{"compound": "TiTaC2", "space_group": "R-3m", "method": "r²SCAN+rVV10", "r2SCAN+rVV10 work of adhesion Wad with Ni(111) [J m⁻²]": 3.25, "γ_int with Ni(111) (r²SCAN+rVV10) [J m⁻²]": 1.25, "ratio of work of adhesion to work of cohesion for the interface with Ni(111) (DFT, r2SCAN+rVV10)": 0.66}
{"compound": "R-3c CaCO₃(10-14) deposited on R-3c AlF₃(0001)", "method": "r²SCAN+rVV10", "work per unit area to separate the interface into two free surfaces [J m⁻²]": 1.28, "shortest nearest-neighbour distance across the interface [Å]": 1.79, "interface dipole [eV]": -2.28}